We ran r²SCAN on Ba6TiNb4O18 (No. 166) (no spin) and found that its mean atomic volume is 14.1 Å^3/atom.

We ran r2SCAN+rVV10 on FeIrBr6 (No. 163) and found that its mean atomic volume is 26.5 Å^3/atom.

We ran r²SCAN on Sc7NbN8 (No. 225) and found that its mean atomic volume is 11.2 Å^3/atom.

When SnGeO4 (Cmmm) is calculated with HSE, the mean atomic volume is 10.6 Å^3/atom.